{"formula": "Cs₃K₃MgF₈", "sg": "R3̄m, No. 166", "xc": "DFT (r2SCAN)", "in-plane electron effective mass m*ab [mₑ]": 0.62, "conduction-band effective mass along c [mₑ]": 1.0}
{"formula": "HoIrF7", "sg": "P21", "xc": "DFT (r2SCAN)", "Ir local moment (4f moments not included) [Bohr magnetons]": 0.50}
{"formula": "Sr₂SnO(PO₄)₂", "sg": "C2/c, No. 15", "xc": "DFT (r2SCAN)", "per-atom electron population of the occupied O(2p) states": 5.1, "occupied O 2p band centre relative to the VBM [eV]": -2.46}
{"formula": "V₃Ni₂N", "sg": "P4₁32, No. 213", "xc": "DFT (r2SCAN)", "net magnetic moment μ [μ_B/atom]": 0.0}
{"formula": "OsBr2Cl8", "sg": "C2/m", "xc": "r2SCAN+rVV10", "Fermi-level density of states g(EF) in the presence of SOC [per eV per atom]": 0.26}
{"formula": "Cs₃ReCl₈", "sg": "P6₃mc, No. 186", "xc": "r2SCAN+rVV10", "E_VBM − E_VBM(opposite spin) [eV]": 0.33, "CBM offset between the two spin channels [eV]": 1.05}
{"formula": "Ti5NbSb2", "sg": "P-4m2", "xc": "DFT (r2SCAN)", "intraband plasma frequency [eV]": 2.43, "√⟨v_F²⟩ [×10⁵ m/s]": 2.60, "ρ0λ product [×10⁻¹⁶ Ω m²]": 23.1, "lowest Drude plasma frequency [eV]": 2.40, "largest intraband plasma frequency [eV]": 2.44, "resistivity × MFP along the best axis [×10⁻¹⁶ Ω m²]": 22.2}
{"formula": "Ba2SmMoO6", "sg": "P-1", "xc": "r2SCAN+U", "site-averaged Mo spin moment (incl. induced contributions) [Bohr magnetons]": 1}
{"formula": "Rb₂KCdBr₅", "sg": "I4/mcm, No. 140", "xc": "r2SCAN+rVV10", "in-plane electron effective mass m*ab [mₑ]": 0.48, "conduction-band effective mass along c [mₑ]": 0.44}
{"formula": "Sr₂InGaTe₅", "sg": "Cmc2₁, No. 36", "xc": "r2SCAN+rVV10", "Vzz at the In nucleus [×10²¹ V/m²]": 2.52, "quadrupole asymmetry parameter for indium": 0.27, "In NQCC (absolute value) [MHz]": 47.1, "highest In NQR frequency [MHz]": 7.80, "Vzz at the Ga nucleus [×10²¹ V/m²]": -2.05, "quadrupole asymmetry parameter for gallium": 0.92}
{"formula": "Sc3Mg8", "sg": "R-3m", "xc": "DFT (r2SCAN)", "mean net atomic charge of Sc from Bader analysis [e]": 0.48, "mean net atomic charge of Mg from Bader analysis [e]": -0.09}
{"formula": "CaTi3(BO3)4", "sg": "C2", "xc": "r2SCAN+U", "theoretical electronic band gap [eV]": 0.7}
{"formula": "PdGa₂", "sg": "Cmce, No. 64", "xc": "DFT (r2SCAN)", "PDOS(EF) of palladium 4d orbitals per eV per atom of Pd": 0.16, "PDOS(EF) of gallium 4s orbitals per eV per atom of Ga": 0.067, "PDOS(EF) of gallium 4p orbitals per eV per atom of Ga": 0.29}
{"formula": "GaVS₂", "sg": "P6̄m2, No. 187", "xc": "DFT (r2SCAN)", "occupied S 3p band center relative to the Fermi level [eV]": -4.09}
{"formula": "Ra₂PoO₅", "sg": "C2/c, No. 15", "xc": "DFT (r2SCAN)", "average volume per atom [A^3/atom]": 18}
{"formula": "W4Ir5Zn", "sg": "P4/mmm", "xc": "DFT (r2SCAN)", "Ir–Zn nearest-neighbor distance [Å]": 2.67, "W–Ir nearest-neighbor distance [Å]": 2.68}
{"formula": "Hf₂Nb₂Zn", "sg": "I4/mmm, No. 139", "xc": "DFT (r2SCAN)", "reflectance dip wavelength [nm]": 510, "reflectivity at the dip wavelength [%]": 50}
{"formula": "Ba₃P₂O₂S₆", "sg": "P3̄m1, No. 164", "xc": "r2SCAN+rVV10", "elastic constant C11 [GPa]": 46.0, "elastic constant C12 [GPa]": 31.5, "elastic constant C13 [GPa]": 23.5, "elastic constant C33 [GPa]": 106, "elastic constant C44 [GPa]": 20.2, "elastic constant C14 [GPa]": -1.4}
{"formula": "TlInCr₂O₈", "sg": "P3̄m1, No. 164", "xc": "r2SCAN + spin-orbit coupling", "valence-band spin splitting Δv [meV]": 0.00, "coefficient α of the SOC-induced valence-band spin splitting [eV Å]": 0.00, "CB spin splitting [meV]": 0.00, "conduction-band spin-splitting coefficient α [eV Å]": 0.00}
{"formula": "Cu5Sn", "sg": "C2", "xc": "DFT (r2SCAN)", "absorption cross section per unit volume of a small sphere in water from 400 to 700 nm [μm²/μm³]": 23, "absorption cross section per unit volume of a small sphere in water from 700 to 1350 nm [μm²/μm³]": 2.2}
{"formula": "ScRu₂Al₂", "sg": "P4/mbm, No. 127", "xc": "DFT (r2SCAN)", "Ru NQCC (absolute value) [MHz]": 97.2, "highest Ru NQR frequency [MHz]": 26.1, "Vzz at the Al nucleus [×10²¹ V/m²]": -0.86, "quadrupole asymmetry parameter for aluminum": 0.63, "Al NQCC (absolute value) [MHz]": 3.03, "highest Al NQR frequency [MHz]": 0.853}
{"formula": "SrCoF₆", "sg": "R3̄, No. 148", "xc": "r2SCAN+U", "average volume per atom [A^3/atom]": 14}
{"formula": "Hf₅TaFe₄", "sg": "P4/mmm, No. 123", "xc": "DFT (r2SCAN)", "resistivity × MFP, worst axis [×10⁻¹⁶ Ω m²]": 81.8}
{"formula": "Sr₃CrN₄", "sg": "Pbca, No. 61", "xc": "DFT (r2SCAN)", "incompressibility [GPa]": 72}